## Ba2CaRuO6 in Fm-3m
r2SCAN results
Curie point temperature: 85 K
magnetic transition temperature (MFA): 142 K
Weiss temperature θW: 142 K
magnon bandwidth: 69 meV